formula & system & functional & remark & result \\
\hline
rutile SnO$_2$(110) hydroxylated to 4.7 terminal OH and 4.7 bridging OH per nm² & C atom (in CH4GaO; bonded to 3 H and Ga) of the adsorbed product of the step O-GaMe2* + H2O → O-GaMe(OH)* + CH4 (earlier: GaMe3 binds at O-H and loses Me as CH4), coverage 0.78 per nm² & PBEsol ΔSCF on r²SCAN+rVV10 geometries & its lab check passed, but had no case like this; the product may have lower forms & BE(C 1s) relative to E$_{vac}$ of the surface prior to adsorption (single-line experimental calibration) 289.36 eV \\
5-atom Mn nucleus on a Pt(111) substrate & unreacted with the surface & RPBE & the same calculation in r2SCAN+rVV10 missed its lab check & flat-lying to heaped or upright conversion energy 1.32 eV \\